Calculated properties

* clean (110) surface of tungsten, Ti atom (bonded to 4 Cl, and to 4 W of the surface) of intact adsorbed TiCl4, surface coverage 0.88 nm⁻²: RPBE ΔSCF on r²SCAN+rVV10 geometries (remark: its lab check passed, but had no case like this; its calibration, in a metal, may not carry over; at best metastable, as a reacted form is lower; less sure for a transition metal in a compound) core-level Ti 2p3/2 binding energy (from the Fermi level, calibrated to one measured line) 454.40 eV
* o-Hf0.5Zr0.5O2(100) on a-SiO2, Zr atom (bonded to 1 F at 2.13 Å and 6 O at 2.13 to 2.34 Å; bonded to the added F; 1.6 Å into the orthorhombic Hf0.5Zr0.5O2 from the interface) at an O vacancy with added F (charge 0; spin moment 1 μB; 0.7 Å into the orthorhombic Hf0.5Zr0.5O2 from the interface) in a stack: PBEsol ΔSCF on HSE06 geometries (remark: atoms' shifts narrowly missed their lab check; one small model of the interface; the alloy is an ordered stand-in) initial-state part of the Zr 3d shift (relative to the same atom without the defect) 0.03 eV, final-state (screening) part of the Zr 3d shift (relative to the same atom without the defect) -0.88 eV
* Zr(cyclo[C(CH2)CHCHCHCH])(CH3O)(MeCp)(CH3) adsorbed on Al-terminated D023-ZrAl3(110): RPBE//rev-vdW-DF2 (remark: the same calculation in rev-vdW-DF2 missed its lab check) formation energy (against Zr(s), CH4(g), H2O(g) and H2(g)) 14.14 eV
* gas-phase reaction CuI + HN(CH3)2 → Cu(N(CH3)2) + HI: PBE0-D3(BJ)//ωB97X-D3(BJ) (remark: the same calculation in ωB97M-V missed its lab check on transition metals' reaction enthalpies) reaction enthalpy at 298 K 191.8 kJ/mol
* amorphous Ga-Zn mixed oxide with a molar Ga-to-Zn ratio of 1:5, Zn atom (bonded to 5 O; to 4 O without the defect; 3.57 Å from the defect) at an O vacancy (charge 0; the missing O was bonded to 1 Ga and 2 Zn; nearest metals Zn at 1.6 Å, Zn at 1.6 Å, Ga at 1.6 Å, Zn at 3.2 Å and Zn at 3.4 Å): LAK on r²SCAN geometries (remark: such values missed their lab check; a learned potential made the glass) quadrupole coupling C_Q of ⁶⁷Zn -22.2 MHz
* fluorinated beta-Ga2O3(010), 11.6 F/nm², reaction Ga* + 3 F* + en(g) → Ga vacancy + GaF3(en)(g) (en = ethylenediamine) at a top Ga atom (originally bonded to 3 F and 2 O), A = 1.37 nm² per surface cell: r²SCAN+rVV10 (remark: not checked against measurements; the surface is metastable, as it has a lower form) overall reaction energy per atom removed 2.80 eV
* Ni(CH2CHCH2)2 on the Al-terminated (100) surface of NiAl: r²SCAN+rVV10//rev-vdW-DF2 (remark: the same calculation in rev-vdW-DF2 missed its lab check on binding energies) harmonic free energy of adsorption at 10 Pa (200 °C) -2.59 eV, harmonic free energy of adsorption at 10 Pa (300 °C) -2.29 eV, harmonic free energy of adsorption at 10 Pa (400 °C) -2.00 eV
* MgZn3Se4 (P-43m, cubic), iron at the magnesium position, ordered alloy: hybrid DFT (HSE06) (remark: this method missed its lab check on levels) zero phonon line (electron capture at charge +1) 2.13 eV, relaxation energy (electron capture at charge +1) 0.29 eV, mean phonon energy (electron capture at charge +1) 25 meV, lower bound on the Huang Rhys factor (electron capture at charge +1) 11.6, classical barrier to nonradiative capture (electron capture at charge +1) 2.90 eV, emission peak if radiative (electron capture at charge +1) 1.83 eV
* silanol-terminated SiO2 (α-cristobalite, (101) face) with 4.9 single ≡Si–OH sites per nm², C atom (in a molecule with no bond to the surface; bonded to H and 2 C; one of 2 alike) of intact adsorbed Pd(acac)2, surface coverage 0.61 nm⁻²: HSE06 ΔSCF on r²SCAN+rVV10 geometries (remark: its lab check passed, but had no case like this) core-level C 1s binding energy (from the vacuum level of the adsorbate-free surface, calibrated to one measured line) 290.03 eV
* monoclinic hafnium dioxide (P21/c, monoclinic), complex of an interstitial copper atom and lanthanum at the hafnium position, N↑ − N↓ equivalent to 1 μB at q = -1 and 0 μB at q = -2: DFT (r2SCAN) (remark: one charge is never the lowest (negative U); the host also self-traps holes; such energies were too low in their lab check) vertical emission energy if radiative (hole capture at charge -2) 3.03 eV
* Ce-alloyed polar Pca2₁ Hf0.5Zr0.5O2 with Ce on 6.25% of cation sites, (001) film, biaxial strain ε = +3%, one Hf15Zr15Ce2O64 quasirandom cell, lowest-lying unconstrained +P to −P path found, 32 f.u.: r²SCAN+rVV10 volume per cation site (at the transition state) 35.64 Å³, calculated band gap (at the transition state) 2.3 eV
* amorphous In-Ga mixed oxide with a molar In-to-Ga ratio of 1:5, Ga atom (bonded to 4 O; to 5 O without the defect; 2.05 Å from the defect) at an O vacancy (charge 0; the missing O was bonded to 3 Ga; nearest metals Ga at 1.5 Å, Ga at 1.6 Å, Ga at 2.1 Å, Ga at 3.3 Å and Ga at 3.4 Å): HSE06 on r²SCAN geometries (remark: such values missed their lab check; a learned potential made the glass; the sign means little, as η is near 1) quadrupole coupling C_Q of ⁷¹Ga 20.9 MHz
* N on O's site in amorphous Ga-Zn oxide (Ga:Zn = 5:1), at an O site originally bonded to Ga at 1.84 Å, Ga at 1.88 Å, Ga at 1.90 Å: hybrid DFT (HSE06) (remark: a learned potential made the glass; not checked against measurements, and a related check on crystals missed; one site in one model) transition level above valence band (+1/-1) 1.70 eV
* In-Ga-Zn oxide (amorphous, 10:1:1 metal atomic ratio), O atom (bonded to 3 In; 1.79 Å from the defect) at interstitial H (charge +1; as a hydroxyl; nearest metals Zn at 2.5 Å, In at 2.8 Å, In at 2.9 Å, In at 2.9 Å and In at 3.0 Å): HSE06 on r²SCAN geometries (remark: such values missed their lab check; a learned potential made the glass) quadrupole coupling C_Q of ¹⁷O -4.54 MHz
* Ge (Fd-3m) with Ti on 3.12% of the Ge sites (1.4×10²¹ cm⁻³), periodic array of neutral dopants, at the undoped r2SCAN lattice, no spin-orbit coupling, conduction band edge taken at L: TASK on r²SCAN geometries (remark: not checked against measurements) energy of the conduction valley at Γ relative to the band edge (undoped host) -0.077 eV, change on doping in the energy of the conduction valley at Γ relative to the band edge 0.114 eV, energy of the conduction valley at 0.81 of the way from Γ to X relative to the band edge (undoped host) 0.439 eV
* a bilayer of HfSSe (Se-Hf-S from the bottom) on GaSe sliding from AbbA BaC to AbbA CbA stacking, sites lettered from the bottom, anions in capitals, strained to a common lattice: optB86b-vdW (remark: not checked against measurements; sensitive to the choice of valence shells) interlayer binding energy (in AbbA CbA stacking) 20.58 meV/Å², sliding barrier (out of AbbA CbA stacking) 22.10 meV per unit cell, sliding barrier per area (out of AbbA CbA stacking) 1.843 meV/Å², sliding barrier (out of AbbA BaC stacking) 7.89 meV per unit cell, peak interlayer shear stress (out of AbbA CbA stacking) 389 MPa
* isolated Y atom dissolved in a-SiOₓ of composition x = 1.5, q = +1, EF = Eg/2 above the VBM, average of the lowest-energy sites of all cells: HSE06 on r²SCAN geometries (remark: not checked against measurements; the glass is a bond-switching model; the glass settled further in some cells) solution energy (against a free Y atom) -3.92 eV
* Ga3AlP4 (P-43m, cubic), niobium at the aluminum position, ordered alloy: hybrid DFT (HSE06) (remark: less sure for a partly filled d or f shell; a charge may not be stable) transition level above valence band (+2/+1) 0.12 eV, transition level below conduction band (+2/+1) 2.17 eV, transition level above valence band (0/-1) 2.24 eV, transition level below conduction band (0/-1) 0.05 eV
* gallium(III) phosphide (GaP) (F-43m, cubic), nickel interstitial at the Ga-core 90-degree Shockley partial, Burgers vector 1/6⟨112⟩, line along ⟨110⟩, glide plane (111), core structure: glide set, with the double-period reconstruction, one defect per 15.4 Å of line: DFT (r2SCAN) (remark: not checked against measurements; includes the potential of a charged line, which depends on the cell) transition level above the bulk valence band (+2/+1, at the core) 0.69 eV, transition level above the bulk valence band (+1/0, at the core) 1.01 eV
* planar-constrained hexagonal h-BeO with 4.17% of the cations replaced by Zn, zero stress, one Be46Zn2O48 special quasirandom structure (SQS): r²SCAN+rVV10 mean Bader charge of Be 1.76 e, mean Bader charge of Zn 1.30 e, mean Bader charge of O -1.74 e
* an extra Rh atom in amorphous SiOₓ with x = 1.5, charge 0, mean over cells' lowest sites: HSE06 on r²SCAN geometries (remark: not checked against measurements; the glass is a bond-switching model; the glass settled further in some cells) solution energy (against a free Rh atom) -3.08 eV
* amorphous SnO2, one triplet O2 molecule, at one cell's bottleneck, in a ring of 5 Sn and 5 O atoms, centred 1.64 Å from the nearest atom of the undisturbed glass, closest contact O to O 2.04 Å: r²SCAN+rVV10 (remark: a learned potential made the glass; the search can miss sites where the gas takes an electron or reacts; the gas is partly an ion, which semilocal DFT favours; some of the gas's spin passes to the glass; a lower path may be missing) length of the hop over the barrier 4.0 Å, largest net move of an atom of the glass in the hop over the barrier 1.1 Å, barrier of that single hop from its shallower side (at coarser settings) 0.44 eV, barrier of that single hop from its deeper side (at coarser settings) 2.64 eV
* clean Y2O3(111) surface of the bixbyite phase, ligand transfer O* + PCl3 → O-PCl2* + Cl*, which hands Cl to a top Y atom (originally bonded to 5 O), A = 1.94 nm² per surface cell: HSE06-D3(BJ)//r²SCAN+rVV10 (remark: not checked against measurements; the ligand ends on another atom) reaction energy (from the separated reactants to the product) -3.89 eV, reaction energy (from the separated reactants to the product, at the best site found) -4.32 eV
* 3C-SiC (F-43m), interstitial Si, 3C polytype, charge +3, spin 1/2, about C3v symmetry, nucleus: C with 4 Si at 1.87 to 1.91 Å, 4.73 Å from the atom with the most spin, mean of 3 alike: r²SCAN on HSE06 geometries (remark: the cell is far too small for this state) net spin on the atom (in its Voronoi cell) 0.004 electrons